First-principles data

| formula | case | method | remark | Ru 3d5/2 XPS peak position on a Fermi-referenced binding-energy scale calibrated with one measured line [eV] | ΔEB(Ru 3d5/2) relative to the substrate line [eV] | Ru 3d5/2 initial-state shift vs. the substrate line [eV] | final-state (screening) contribution to the Ru 3d5/2 binding energy shift from the substrate line [eV] |
|---|---|---|---|---|---|---|---|
| Ru(0001)-(2×2) with 0.25 ML of O in hcp sites | surface Ru atom (bonded to O and 9 Ru, and to F of the adsorbate; 1.2 Å below the adsorbate-free surface's top heavy atom; one of 3 alike) beside reacted SF4 (split into F3S (on Ru) and F (on Ru)), adsorbed at a surface density of 0.99 × 10¹⁴ per cm² | r2SCAN ΔSCF on r2SCAN+rVV10 geometries | its lab check passed, but had no case like this; other products may be lower | 280.22 | 0.23 | 0.28 | -0.05 |